First-principles data

compound & case & method & remark & C_Q (e²qQ/h) of ¹⁷O [MHz] \\
\hline
amorphous InGaZnO$_{4}$ cooled from the melt at 270 K/ps & O atom (bonded to 1 In, 1 Ga and 2 Zn; 2.80 Å from the defect) at an O vacancy (charge 0; the missing O was bonded to 2 Ga and 1 Zn; nearest metals Zn at 1.6 Å, Ga at 1.8 Å, Ga at 1.8 Å, Zn at 3.2 Å and In at 3.4 Å) & LAK on r²SCAN geometries & such values missed their lab check; a learned potential made the glass & 2.34 \\